Crystal  Space group  Case  Functional  Remark  Result
Heusler ScPd$_2$Sn  Fm$\bar{3}$m  +3% uniaxial strain along [001], other dimensions held  r2SCAN  -  product of resistivity and electron mean free path in the ab plane 14.36 10⁻¹⁶ Ω m²; ρλ figure of merit for c-axis transport 13.64 10⁻¹⁶ Ω m²; energy difference ΔE with respect to the unstrained lattice 7.277 meV/atom; σ$_{uniaxial}$ (tensile > 0) 4.264 GPa
Ba6SrCa2Zn3  Cmm2  -  PBEsol  doubtful: it relaxed to a cell whose proportions differ from the given one's by over 8%  bulk elastic modulus 15 GPa
CsRbLi$_4$I$_6$  C2/m  -  HSE06  -  electron effective mass 0.32 m₀
Ir$_2$PdGa$_3$  P4/mmm  -  PBEsol  -  density of states N(E) averaged over approximately E$_F$ ± 0.4 eV 0.265 states/eV per atom
AgCuPS$_4$  I$\bar{4}$  -  HSE06  without LO-TO splitting  highest-frequency Γ mode without LO–TO splitting 556 cm-1
ordered In$_{0.5}$Ga$_{0.25}$Al$_{0.25}$P  Pm  -3% uniaxial strain along [010], other dimensions held  r2SCAN  -  lowest optical phonon frequency at Γ (imaginary shown as negative) 52.90 cm-1
BaMgPO4F  C2/c  -  r2SCAN  -  total (electronic + ionic) dielectric constant 21.9
BaAg$_2$Se$_2$  P$\bar{3}$m1  on the lattice of SrAg2Se2  PBEsol  -  computed minimum direct energy gap 0.675 eV
Re$_2$CoGa  F$\bar{4}$3m  -  r2SCAN  -  enthalpy of formation 0.06 eV per atom
LiCuGa$_2$SeS$_3$  Cm  -  r2SCAN+D3(BJ)-ATM  -  excess enthalpy over a mechanical mixture of I$\bar{4}$2m LiCuGa$_2$Se$_4$ and I$\bar{4}$2m LiCuGa$_2$S$_4$ 3.462 meV/atom
monoclinic fergusonite LuNbO$_4$  -  -  LDA  -  computed band-gap energy 3.64 eV
PbGe  Cm  at 3 GPa  r2SCAN  -  lattice parameter along the a axis 14.62 Å; b-axis length 4.237 Å; unit-cell edge length c 6.379 Å; ρ 7.813 g/cm^3; average nearest-neighbour interatomic distance 2.570 Å; mean distance between the lead site and the 4 closest atoms 2.812 Å
CuSnAs$_2$  I$\bar{4}$2d  -  HSE06  -  enthalpy of formation 0.00 eV per atom
Hf2ZrIr6Pt3  C2/m  -1.5% biaxial strain in the (001) plane  r2SCAN  -  maximum first-shell bond length around zirconium 2.826 Å; out-of-plane strain normal to (001) 0.793 %
ordered VCoSi$_{0.25}$Ge$_{0.75}$  P$\bar{4}$3m  at 16 GPa  HSE06  -  lowest optical phonon frequency at Γ (imaginary shown as negative) 165.4 cm-1
ZrTi$_2$O  Cmmm  -  rMS-RPBEl  -  computed band-gap energy 0.00 eV